Simulation summary

Within r2SCAN+rVV10//rev-vdW-DF2, the reaction IrCp(CO)2* → Ir(cyclo[CCHCHCHCH])(CO)2* + H* on Ir(211) precovered with 7.7 O per nm² (1.82 nm² surface supercell) (remark: the same calculation in rev-vdW-DF2 missed its lab check on clean surfaces' barriers; further bonds break past the saddle) is found to have a TS energy vs. gas-phase reactant of -2.29 eV and a TS energy shift, covered minus clean surface, gas-referenced of 2.53 eV.

Within RPBE on r2SCAN geometries, Nb impurity in VN (P-6m2, No. 187) (rich limits from the elemental reference phases or the onset of spontaneous vacancy formation, neglecting secondary compound phases) (remark: the same calculation in r2SCAN missed its lab check) is found to have an activation energy for V-vacancy-mediated diffusion at equilibrium under V-rich conditions, referenced to the most stable site of 6.31 eV and an equilibrium activation energy for diffusion by the V vacancy mechanism, relative to its most stable site (N-rich limit) of 4.36 eV.

Within r2SCAN molecular dynamics, the recoil ejection of WH from the surface of H/W(110) at a coverage of 10.6 atoms/nm² (whole WH group kicked away from the surface along its normal, ligands shared with neighbours included, 10 W-W, 2 W-H and 2 H-W surface bonds, W 1.06 Å below the topmost atom, 0.85 nm² slab cell at 0 K, single trajectory, 11.46 eV recoil, fragment = kicked atoms and clinging ligands, less whatever has broken away) is found to have an inward force on the departing fragment at 16.19 fs of 4.07 eV/Å, an inward force on the departing fragment at 31.59 fs of 4.00 eV/Å, an inward force on the departing fragment at 50.38 fs of 3.94 eV/Å, an inward force on the departing fragment at 70.54 fs of 3.93 eV/Å, an inward force on the departing fragment at 96.57 fs of 2.42 eV/Å and an inward force on the departing fragment at 129.9 fs of 1.47 eV/Å.

Within PBEsol on r2SCAN geometries, an additional molybdenum atom in the amorphous Y2Si2O7 matrix (q = 0 e, averaged over the simulation cells) (remark: not checked against measurements; a learned potential made the glass; a lower path may be missing) is found to have an overall barrier to travel 10 Å from the most stable position of 3.01 eV.

Within LAK with a full core hole on r2SCAN geometries, an O atom (neighbours Ga at 1.84 Å (which has 4 O), Ga at 1.89 Å (4 O), Ga at 1.92 Å (4 O); 2.33 Å from the defect) at an O vacancy (charge +2; the missing O was bonded to 3 Ga; nearest metals Ga at 1.9 Å, Ga at 2.2 Å, Ga at 2.3 Å, Ga at 3.0 Å and Ga at 3.5 Å) in a-Ga-Zn-O (cation ratio Ga:Zn = 5:1) (broadened by 1 eV, energy scale aligned to the experimental peak of ZnO) (remark: such values missed their lab check; a learned potential made the glass) is found to have an onset energy of the oxygen K-edge NEXAFS spectrum at the 0.25 Mb level of 533.00 eV, a normalized first moment of the O K-edge XAS spectrum over 528–548 eV of 538.81 eV, an E_peak (O K-edge XAS, peak 1 of 2) of 534.4 eV and an O K-edge XAS peak position (peak 2 of 2) of 537.5 eV.

Within harmonic transition-state theory on optB88-vdW//rev-vdW-DF2, the reaction Rh(Me-amd)(CO)2* → Rh(CO)2* + Me-amd* on Rh(111) precovered with 5.7 NH per nm² (1.57 nm² cell, Me-amd: N,N'-dimethylacetamidinate) (remark: the same calculation in rev-vdW-DF2 missed its lab check on clean surfaces' barriers; the barrier may be too high, as the path starts above the reactants' lowest state; may be too fast, as any rise to the separated fragments isn't counted) is found to have a base-10 logarithm of the forward reaction rate constant in s⁻¹ at 200 °C of 7.2, a base-10 logarithm of the forward reaction rate constant in s⁻¹ at 300 °C of 8.0, a base-10 logarithm of the forward reaction rate constant in s⁻¹ at 400 °C of 8.6 and a log10 of the reactive uptake coefficient at 300 °C, excluding site blocking by the layer of 0.0.

Within PBEsol (partly with r2SCAN force constants) + T-matrix, a P_Ga center in alpha-Ga2O3 (R-3c, No. 167) (zero net charge) (remark: not checked against measurements) is found to have a lowest phonon scattering resonance frequency (sharp or broad) from phase-shift analysis of 3.9 THz.

breakdown of RuCl(CO) already adsorbed on Al/Ru-terminated RuAl(110) into RuCl* and CO* was studied in rev-vdW-DF2 (remark: the barrier may be too low, as DFT didn't follow the whole path; an earlier saddle may be higher), where its breaking Ru-C bond distance at the TS equals 2.66 Å, its magnitude of the TS imaginary frequency with the slab atoms held fixed equals 47 1/cm, its net atomic Bader charges summed over the adsorbate in the transition state equals -1.03 e and its ZPE correction to Ea,fwd equals 0.00 eV.

Within PBEsol ΔSCF on HSE06+D3(BJ) geometries, an S atom (bonded to 1 O at 1.51 Å and 3 Mo at 2.36 to 2.40 Å; 1.5 Å from the defect's centre; 1.4 Å into the monolayer MoS2 from the interface) at an O dangling bond (backed by two Al) (charge +1; 0.1 Å into the amorphous Al2O3 from the interface) in a stack of non-crystalline Al2O3 on top of a single MoS2 monolayer (remark: atoms' shifts narrowly missed their lab check; one small model of the interface; includes a wider rearrangement of the stack; atoms move off their sites; the defect has rebonded away from its first site) is found to have a chemical shift of the S 2p line relative to its mean in defect-free monolayer MoS2 of 2.61 eV, an initial-state part of the S 2p shift (relative to the mean line inside the monolayer MoS2 without the defect) of 2.40 eV and a final-state (screening) part of the S 2p shift (relative to the mean line inside the monolayer MoS2 without the defect) of 0.21 eV.

Within r2SCAN with a full core hole, an O atom (neighbours Ga at 1.83 Å (which has 4 O), Zn at 2.00 Å (5 O), In at 2.38 Å (6 O), In at 2.38 Å (5 O); 2.33 Å from the defect) at an O vacancy (charge +2; the missing O was bonded to 1 In, 1 Ga and 2 Zn; nearest metals Ga at 2.3 Å, Zn at 2.3 Å, Zn at 2.5 Å, In at 2.6 Å and Zn at 3.1 Å) in non-crystalline In–Ga–Zn oxide with [In]:[Ga]:[Zn] = 3:2:1 (broadened by 1 eV, energy scale aligned to the experimental peak of ZnO) (remark: not checked against measurements; a learned potential made the glass) is found to have a maximum cross-section σ_max of the 1st of 2 O K-edge absorption peaks of 1.22 Mb and an absolute height of the 2nd of 2 peaks in the oxygen K-edge absorption spectrum of 0.40 Mb.

A Cr_Si center in zincblende Si0.5Ge0.5 (an ordered alloy, charge 0, spin 1, about Td symmetry, nucleus: Cr with 4 Ge at 2.48 Å, part of the defect and with the most spin) was studied in DD-PBE0 on HSE06 geometries (remark: not checked against measurements; may be spin-contaminated), where its ⁵³Cr quadrupolar coupling constant CQ equals 0.00 MHz.

α-Ga2O3 (R-3c) with Ta at 3.12% of the Ga positions and a dopant density of 1.3 × 10²¹ /cm³ (neutral dopants repeated periodically, r2SCAN lattice constants of the undoped host, site symmetry 1, SOC neglected) was studied in TASK on r2SCAN geometries (remark: not checked against measurements; another form is close in energy, and other methods may prefer it; the mass is rough, as the band is strongly mixed; dopant states pin the Fermi level, so the carrier count is an estimate), where its band velocity relative to the undoped band's (corrected for the array's band folding, conduction band, at the level that 0.5 electrons per dopant would reach) equals 0.90.

Within rev-vdW-DF2, the band of the O-H stretch of OH bonded to Hf and Zr (one mode per cell) at the reacting site after the step Zr-O-H* + HfCl4 → Zr-O-HfCl3* + HCl (earlier: ZrCl4 binds at O-H and loses Cl as HCl, then H2O replaces the grafted group's Cl with OH, releasing HCl (three times)) on (101) surface of α-cristobalite SiO2 with 4.9 Q³ silanols/nm² (1.6 nm² supercell) (remark: not checked against measurements; the product may have lower forms) is found to have an infrared band strength per cell for out-of-plane polarisation of 0.8 km/mol.

An In atom (bonded to 5 O; 2.86 Å from the defect) at interstitial H (charge -1; as H on metal; nearest metals Ga at 1.6 Å, In at 2.1 Å, In at 2.9 Å, Zn at 3.4 Å and Ga at 3.7 Å) in non-crystalline In–Ga–Zn oxide with [In]:[Ga]:[Zn] = 2:1:3 was studied in r2SCAN (remark: not checked against measurements; a learned potential made the glass; usually not the lowest form at this charge; includes a lasting rearrangement of the glass; without the cell's charged background, about 0.2 eV higher per unit of positive charge; with the core hole its sign may differ), where its initial-state In 1s core-level shift (CLS) from the mean In binding energy in the defect-free film equals 0.30 eV and its In 1s binding energy shift without final-state effects, relative to the same atom in the absence of the defect equals -0.26 eV.

WCl5 on amorphous HfO2 bearing 6.7 nm⁻² F (molecularly adsorbed at 0.84 per nm²) was studied in r2SCAN+rVV10 (remark: one small patch, and a learned potential made the glass; the surface is metastable, as it has a lower form; a bond of the surface opens), where its slab deformation energy equals 5.03 eV, its distortion energy of the adsorbate, E_dist,ads equals 1.96 eV, its interaction energy of the deformed adsorbate and surface equals -9.16 eV, its change in nonlocal dispersion energy on adsorption equals -0.70 eV, its zero-point vibrational energy difference upon adsorption equals 0.04 eV and its ω_max of the adsorbate (harmonic) equals 390 1/cm.

Within r2SCAN+rVV10, the band of the rock of CH3 bonded to Si (mixed with the wag of NH2 bonded to Si; the 4th highest in wavenumber of 4 such; one mode per cell) at the reacting site after the step N-H* + SiMe3(NMe2) → N-SiMe3* + HNMe2 on amorphous Si3N4 with 4.3 NH2 and 4.3 NH per nm² (1.2 nm² cell) (remark: not checked against measurements; one small patch, and a learned potential made the glass; the product may have lower forms) is found to have an infrared band strength per cell for out-of-plane polarisation of 11 km/mol.

An In atom (bonded to 6 O; 2.68 Å from the defect) at an O vacancy holding two H (charge +2; as one H on metal and a hydroxyl; the missing O was bonded to 4 In; nearest metals In at 1.9 Å, In at 2.4 Å, In at 2.5 Å, In at 2.9 Å and Zn at 3.5 Å) in a-In-Zn-O (cation ratio In:Zn = 2:1) was studied in r2SCAN (remark: such values missed their lab check, which had only other elements; a learned potential made the glass), where its C_Q (e²qQ/h) of ¹¹⁵In equals 301 MHz and its asymmetry ηQ of the quadrupole coupling tensor equals 0.45.

The Zn_In–N_O complex in bixbyite In2O3 (charge -1, spin 1/2, on the In site with 6 O at a mean 2.19 Å, about C1 symmetry, nucleus: N with 3 In at 2.11 to 2.16 Å, part of the defect and with the most spin) was studied in HSE06, where its integrated p spin density inside the atomic PAW sphere equals 0.558 electrons.

Within HSE06 on r2SCAN geometries, an O atom (bonded to 2 Ga and 1 Zn; 2.65 Å from the defect) at an O vacancy holding one H (charge -1; as H on metal; the missing O was bonded to 1 In, 2 Ga and 1 Zn; nearest metals Ga at 1.7 Å, Zn at 2.1 Å, In at 2.3 Å, Ga at 2.6 Å and Ga at 3.4 Å) in non-crystalline In–Ga–Zn oxide with [In]:[Ga]:[Zn] = 1:4:1 (remark: such values missed their lab check; a learned potential made the glass; metals trap two of the electrons, and in HSE06 such forms are almost never as stable as charge +1; includes a lasting rearrangement of the glass) is found to have a ¹⁷O quadrupole coupling constant (C_Q) of 5.03 MHz.

Os on Ti's site in rutile TiO2 (P42/mnm) (net spin 2 μB at charge 0 and 1 μB at charge -1) was studied in HISS (remark: depends on the cell's size; such values missed their lab check), where its lattice relaxation energy in charge state 0, starting from the relaxed structure of charge state -1 equals 0.78 eV, its SHR in charge state 0, from the geometry of charge state -1 equals 13, its effective phonon energy at charge 0, 0/-1 configuration coordinate equals 53 meV, its lattice relaxation energy in charge state -1, starting from the relaxed structure of charge state 0 equals 0.74 eV, its SHR in charge state -1, from the geometry of charge state 0 equals 12 and its effective phonon energy at charge -1, 0/-1 configuration coordinate equals 52 meV.

SiH3SiH2SiH2 adsorbed on silicon-terminated RhSi(011) with the MnP structure (lattice axes b < a < c) and a precoverage of 8.8 Cl per nm² (1.58 nm² surface supercell) was studied in RPBE//rev-vdW-DF2 (remark: the same calculation in rev-vdW-DF2 missed its lab check on clean surfaces), where its formation energy relative to SiH4(g) and H2(g) equals 0.46 eV and its change in adsorption energy relative to the clean surface (positive = weaker binding) equals 0.92 eV.

Within HSE06, interstitial O near the interface of HfO2/SiO2 on Si(110) (4.0 Å into the amorphous HfO2 from interface 3, the second interface of SiO2 with HfO2, bonded to 2 Hf + 1 O at charge 0, bonded to 3 Hf at charge -2, Fermi level at the VBM of Si, against O2 molecules) (remark: one site in one model; the defect moves or rebonds away from this site; its depth differs with its charge; not checked against measurements) is found to have an E_form(q = -2) of -2.24 eV.

Within HSE06 on r2SCAN+rVV10 geometries, polar Pca2₁ Hf0.5Zr0.5O2 containing Ga on 12.5% of cation sites together with compensating O-site vacancies on 3.12% of O sites ((111) film under 0% biaxial strain, one quasirandom Hf14Zr14Ga4O62 supercell, lowest of the unconstrained polarization-reversal paths found, 32 f.u. reversed) (remark: not checked against measurements) is found to have a barrier height for polarization switching of 85.4 meV per formula unit.

a metal-ferroelectric-metal stack of (111)-oriented Pca2_1 Hf0.5Zr0.5O2 and Pt(111) electrodes at zero bias (6 cation planes thick, ordered alloy, fcc Pt strained to fit the film, abrupt single-domain model, polarization counted from cubic fluorite, with 1/2 O added for each outermost cation at its top interface, polarized toward the top interface) was studied in r2SCAN+rVV10 (remark: not checked against measurements; an electrode reconstructed; the film became distorted at an interface), where its out-of-plane polarization at the film center normalized to the bulk value equals 141 %.

Within r2SCAN+rVV10//rev-vdW-DF2, MoBr4 adsorbed on Si-terminated Mo3Si(110) precovered with 3.7 N(CH3)2 per nm² (1.35 nm² cell) (remark: the same calculation in rev-vdW-DF2 missed its lab check on clean surfaces; the layer rearranges into a higher form than its reference, and a lower one may exist; it may split as it lands; the search may have missed a lower arrangement of the layer) is found to have a change in adsorption energy relative to the clean surface (positive = weaker binding) of 1.14 eV.

Within r2SCAN-D4/SMD//B3LYP-D4, the aqueous cleavage of the Si-Si bond of Si(SiH3)(OH)2-SiH3 (a cluster model of silicon) by HF2⁻ (1 further explicit water, etchant at 1 mol/L, associative path) (remark: this method missed its lab check; the change with temperature is unreliable; with so few waters the barrier may be far off) is found to have a common logarithm of the transition-state theory (TST) rate per bond per second in 1 molar etchant at 80 °C of 3.6.

A Fe_Al center in ordered In0.25Al0.75As (P-43m, No. 215) (ordered alloy, elemental reference states for all atomic chemical potentials) was studied in r2SCAN with HSE06 band edges (remark: not checked against measurements), where its formation energy with the Fermi level at midgap equals 1.95 eV and its energetically most favorable charge state, Fermi level halfway between VBM and CBM equals -1 e.

Within r2SCAN, a Zn atom (bonded to 4 O; 2.49 Å from the defect) at an O vacancy holding one H (charge -1; as H on metal; the missing O was bonded to 1 In, 2 Ga and 1 Zn; nearest metals Ga at 1.6 Å, Ga at 1.8 Å, Zn at 2.5 Å, In at 2.8 Å and Ga at 3.3 Å) in non-crystalline In–Ga–Zn oxide with [In]:[Ga]:[Zn] = 2:3:1 (remark: not checked against measurements; a learned potential made the glass; metals trap two of the electrons, and in HSE06 such forms are almost never as stable as charge +1; without the cell's charged background, about 0.2 eV higher per unit of positive charge; with the core hole its sign may differ) is found to have an initial-state Zn 1s core-level shift (CLS) from the mean Zn binding energy in the defect-free film of 0.73 eV and a Zn 1s binding energy shift without final-state effects, relative to the same atom in the absence of the defect of 0.56 eV.

Within ωB97M-V/C-PCM//B3LYP-D4, the aqueous cleavage of the Si-O bond of Si-OH at a bridgehead of the cage Si(OSiH2O)3SiH (a cluster model of SiO2) by water (3 further explicit waters, in pure water, associative path) (remark: this method missed its lab check; the change with temperature is unreliable) is found to have a log10 of the per-bond transition state theory rate in s⁻¹ at 80 °C in pure H2O of -3.2 and a log10 of the per-bond transition state theory rate in s⁻¹ at 160 °C in pure H2O of -2.1.

Within r2SCAN, a Zn atom (neighbours O at 1.90, 2.01 and 2.07 Å; H at 1.68 Å; nearest metal Zn at 2.63 Å; 1.68 Å from the defect) at interstitial H (charge -1; as H on metal; nearest metals Zn at 1.7 Å, Zn at 1.8 Å, Zn at 2.8 Å, Zn at 3.0 Å and In at 3.0 Å) in non-crystalline In–Ga–Zn oxide with [In]:[Ga]:[Zn] = 1:1:2 (remark: not checked against measurements; a learned potential made the glass; usually not the lowest form at this charge; without the cell's charged background, about 0.2 eV higher per unit of positive charge; with the core hole its sign may differ) is found to have an initial-state Zn 1s core-level shift (CLS) from the mean Zn binding energy in the defect-free film of -0.17 eV and a Zn 1s binding energy shift without final-state effects, relative to the same atom in the absence of the defect of -0.46 eV.

The In_Ga–Be_Ga complex in GaN (charge 0, spin 1/2, about C1 symmetry, nucleus: N with 4 Ga at 1.95 to 1.96 Å, 2.98 Å from the atom with the most spin) was studied in PBEsol on HSE06 geometries, where its ¹⁴N Fermi contact hyperfine constant equals 2.87 MHz, its ¹⁴N dipolar HFCC A_dip (A∥ = A_iso + 2A_dip) equals 2.82 MHz, its ¹⁴N NQCC equals 0.28 MHz and its spin density integrated over the atom's Voronoi cell equals 0.053 electrons.

Within r2SCAN-D4/SMD//B3LYP-D4, the aqueous etch step in which HF breaks the Si-O bond of the Al-silicate cluster SiF3-OAl(OH)2(H2O) (3 extra explicit H2O, [etchant] = 1 M, associative pathway) (remark: this method missed its lab check; includes the metal's uptake of water; the metal may hold too few waters; forms with a further bridge, which can be much lower, were left out) is found to have a Gibbs energy of the third reaction intermediate (adduct) minus the summed Gibbs energies of the individual reactants at 25 °C of -28.1 kJ mol⁻¹, a free energy ΔG of the fourth reaction intermediate referenced to infinitely separated reactants (adduct, 25 °C) of -32.0 kJ mol⁻¹, a G(TS5, Si–O cleavage) − G(separated reactants) at 25 °C of 6.5 kJ mol⁻¹ and a G(product complex) − G(separated reactants) at 25 °C of -16.5 kJ mol⁻¹.